Computed values

With r2SCAN+rVV10, we obtain for an unsupported (201) nanosheet comprising 8 cationic layers of antipolar Pbca-Hf0.5Zr0.5O2 (indexed on a 10.0 × 5.2 × 5.1 Å cell, Hf and Zr in alternate planes, with 6 H2O taken up on each face per 75 Å² cell) (remark: not checked against measurements; some molecules are loosely bound and turn easily; sensitive to the arrangement of H) a separation of cation layers 1 and 2 (layer 1 at the face with the higher vacuum level) of 1.680 Å, a separation of cation layers 2 and 3 (layer 1 at the face with the higher vacuum level) of 1.823 Å, a separation of cation layers 3 and 4 (layer 1 at the face with the higher vacuum level) of 1.776 Å, a separation of cation layers 4 and 5 (layer 1 at the face with the higher vacuum level) of 1.786 Å, a separation of cation layers 5 and 6 (layer 1 at the face with the higher vacuum level) of 1.774 Å and a separation of cation layers 6 and 7 (layer 1 at the face with the higher vacuum level) of 1.819 Å.